Calculated properties

Q: What does HSE06 (relaxed in HSE06) give for F on O's site in amorphous InGaZnO4 (cooled at 3 K/ps) (at an O site originally bonded to Ga at 1.85 Å, Zn at 2.03 Å, Zn at 2.07 Å, Zn at 2.09 Å) (remark: a learned potential made the glass; not checked against measurements; one site in one model)?
A: The O vacancy filling energy relative to ½F₂ (q = 0 empty, q = +1 filled, E_F at the CBM, negative if exothermic) is -4.69 eV and the O vacancy filling energy relative to ½F₂ (q = +2 empty, q = +1 filled, E_F at the CBM, negative if exothermic) is -4.37 eV.